DFT results

## K2Cd2STeSe (Cm, No. 8), +1.5% biaxial strain in the (001) plane, other dimensions held
HSE06 hybrid DFT results
mean nearest-neighbour distance: 2.782 Å
shortest bond length from Se to its first coordination sphere: 2.732 Å
longest Se–neighbour distance in the first coordination sphere: 2.750 Å

## Sc4Sb3Se (Cmmm, No. 65), +1% biaxial strain in the (001) plane, other dimensions held
r2SCAN meta-GGA results
mean nearest-neighbour distance: 2.898 Å
shortest bond length from Se to its first coordination sphere: 2.880 Å
longest Se–neighbour distance in the first coordination sphere: 2.888 Å

## Ca3Ga2O6 (I4/mmm), +2% uniaxial strain along [100], other dimensions held
r2SCAN meta-GGA results
mean nearest-neighbour distance: 2.015 Å
shortest bond length from O to its first coordination sphere: 1.858 Å
longest O–neighbour distance in the first coordination sphere: 1.958 Å

## AuH4WNTe4 (I-4, No. 82), on the lattice of AgH4WNTe4
HSE06+D3 results
mean nearest-neighbour distance: 1.873 Å
mean distance d_avg of the 6 nearest atoms from the Au site: 2.846 Å

## orthorhombic lead(II) oxide, +1.6% uniaxial strain along [001], other dimensions held
HSE06+D3 results
mean nearest-neighbour distance: 2.215 Å
shortest bond length from Pb to its first coordination sphere: 2.215 Å
longest Pb–neighbour distance in the first coordination sphere: 2.492 Å

## USbAsO6, atomically thin sheet, +1% biaxial strain in its plane
HSE06 hybrid DFT results
mean nearest-neighbour distance: 1.825 Å
thickness t measured between outermost atomic centres: 3.312 Å
shortest bond length from U to its first coordination sphere: 1.746 Å
longest U–neighbour distance in the first coordination sphere: 1.756 Å

## silica (P212121, No. 19), +2% biaxial strain in the (010) plane, other dimensions held
r2SCAN meta-GGA results
mean nearest-neighbour distance: 1.612 Å
shortest bond length from Si to its first coordination sphere: 1.611 Å
longest Si–neighbour distance in the first coordination sphere: 1.613 Å

## Ta3NbW2Co2 intermetallic (Pmm2, No. 25), on the lattice of Ta3NbW2Ru2
r2SCAN meta-GGA results
mean nearest-neighbour distance: 2.753 Å
mean distance d_avg of the 8 nearest atoms from the Co site: 2.749 Å

## C4H9N (P21/c), +6.75% shear strain between [100] and [010]
HSE06+D3 results
mean nearest-neighbour distance: 1.082 Å
shortest bond length from N to its first coordination sphere: 1.024 Å
longest N–neighbour distance in the first coordination sphere: 1.025 Å

## ZnGaSnBi3 (Imm2), +2.25% shear strain between [001] and [100]
r2SCAN meta-GGA results
mean nearest-neighbour distance: 2.766 Å
shortest bond length from Zn to its first coordination sphere: 2.708 Å
longest Zn–neighbour distance in the first coordination sphere: 2.729 Å

## 1T-niobium ditelluride, -2.4% uniaxial strain along [11-20], other dimensions held
r2SCAN+D3(BJ) results
mean nearest-neighbour distance: 2.783 Å
shortest bond length from Nb to its first coordination sphere: 2.783 Å
longest Nb–neighbour distance in the first coordination sphere: 2.797 Å

## Sr2OsBiO6 (strontium osmium bismuth oxide) (R-3, No. 148), on the lattice of Ba2OsBiO6
r2SCAN meta-GGA results
mean nearest-neighbour distance: 2.150 Å
mean distance d_avg of the 9 nearest atoms from the Sr site: 2.877 Å

## alpha-niobium dioxide (I41/a, No. 88), +1% biaxial strain in the (001) plane, other dimensions held
HSE06 hybrid DFT results
mean nearest-neighbour distance: 1.955 Å
shortest bond length from Nb to its first coordination sphere: 1.920 Å
longest Nb–neighbour distance in the first coordination sphere: 2.179 Å

## HfFe5 intermetallic (F-43m, No. 216), +2% biaxial strain in the (001) plane, other dimensions held
GGA-PBEsol results
mean nearest-neighbour distance: 2.510 Å
shortest bond length from Hf to its first coordination sphere: 2.789 Å
longest Hf–neighbour distance in the first coordination sphere: 2.935 Å

## NbNi2 intermetallic (Immm, No. 71), +2.4% shear strain between [001] and [100]
r2SCAN meta-GGA results
mean nearest-neighbour distance: 2.555 Å
shortest bond length from Ni to its first coordination sphere: 2.538 Å
longest Ni–neighbour distance in the first coordination sphere: 2.755 Å

## TiS2Br2 (C2/m, No. 12), on the lattice of ZrS2Br2
HSE06+D3 results
mean nearest-neighbour distance: 2.347 Å
mean distance d_avg of the 8 nearest atoms from the Ti site: 2.596 Å